Simulation summary

Ga7AlN5P3 (space group Pm) | PBEsol | computed gap between filled and empty levels: 0.000 eV
HfZrSe$_3$Te (space group Pm) | N12-SX | computed gap between filled and empty levels: 0.055 eV
TiSn$_3$S$_4$Se$_4$ (space group Pm), Sb replacing Sn (SbSn) (site 3 of 3), 1 in 6 | HSE06+D3(BJ) | computed gap between filled and empty levels: 0.000 eV
Ba$_5$Bi$_3$O (space group Fmmm), neutral Bi monovacancy (VBi) (site 3 of 3), 36-atom cell | HSE06 (remark: doubtful: a missing or small moment may come from starting with too little spin, or none) | computed gap between filled and empty levels: 0.000 eV
Hf3Ti3TeS5Se6 (space group P31m), close pair | r²SCAN+D3(BJ) | computed gap between filled and empty levels: 0.000 eV
Sr$_3$Ga$_3$Si$_2$SbO$_{14}$ (space group P321), Pb replacing Ga (PbGa), 1 in 6 | TASK | computed gap between filled and empty levels: 0.759 eV
Pd$_3$NiS$_4$ (space group P4$_2$/m), neutral S monovacancy (VS), 32-atom cell | r²SCAN+rVV10 | computed gap between filled and empty levels: 0.000 eV
CdI2-type SiS2 (space group P-3m1), V substituting for Si, 1 in 9 | vdW-DF-cx | computed gap between filled and empty levels: 0.000 eV
ZrTi$_2$SnS$_8$ (space group P2/m), neutral Sn on the Ti site (SnTi) (site 2 of 2), 24-atom cell | r²SCAN+D3(BJ)-ATM | computed gap between filled and empty levels: 0.024 eV
W$_2$MoVTe$_8$ (space group P3m1) | rVV10 (remark: doubtful: the moment doesn't fit the electron count, so bands are partly filled on this k-mesh) | computed gap between filled and empty levels: 0.000 eV
BaIrSbO$_6$ (space group P312), neutral interstitial H atom (H$_\text{i}$), 27-atom cell | ωB97X | computed gap between filled and empty levels: 6.253 eV | net spin moment of the cell: 5 μB | largest spin moment on one atom: 1.324 μB
ZrMo$_2$O$_8$ (space group P$\bar{3}$m1), Pd replacing Mo (PdMo), 25% Pd | r²SCAN+D3(BJ) | computed gap between filled and empty levels: 0.817 eV
InGa$_6$Sb$_7$ (space group P1) | vdW-DF3-opt2 | computed gap between filled and empty levels: 0.000 eV
PbCdSn$_2$Te$_4$ (space group P2/m), Ga replacing Pb (GaPb), 1 in 4 | r2SCAN | computed gap between filled and empty levels: 0.000 eV
pyrite-type SiN$_2$, Ti replacing Si (TiSi), 1 in 16 | LDA | computed gap between filled and empty levels: 1.760 eV
CoPO$_4$ (space group Pnma), Ir replacing Co (IrCo), 1 in 8 | BEEF-vdW (remark: not the ground state) | computed gap between filled and empty levels: 0.000 eV
MgGa$_2$GeN$_4$ (space group I$\bar{4}$2m), S replacing N (SN), 25% S | TPSS | computed gap between filled and empty levels: 0.000 eV
MgNiF$_5$ (space group C2/c) | GW (G0W0@r²SCAN) (remark: not the ground state) | computed gap between filled and empty levels: 3.513 eV
CaB2GeO6 (space group R-3), Ga substituting for Ge, 1 in 4 | DD-r²SCANH | computed gap between filled and empty levels: 0.000 eV | net spin moment of the cell: 1 μB | largest spin moment on one atom: 0.090 μB
trirutile NiTa$_2$O$_6$ | LDA | computed gap between filled and empty levels: 0.403 eV
Hg$_7$Se$_2$Te$_5$ (space group Cm), Sb replacing Se (SbSe) (site 1 of 2), 1 in 6 | MS0 | computed gap between filled and empty levels: 0.000 eV
Ti$_2$Ru$_3$Sb$_2$ (space group R3m), As replacing Sb (AsSb) (11-fold site), 1 in 14 | GAM | computed gap between filled and empty levels: 0.184 eV
K$_2$CdPbO$_4$ (space group P2/m) | DD-RSH-CAM | computed gap between filled and empty levels: 3.497 eV
BeB$_2$C$_2$ (space group Pmmn), neutral interstitial Li atom (Li$_\text{i}$), 40-atom cell | PBEsol | computed gap between filled and empty levels: 0.000 eV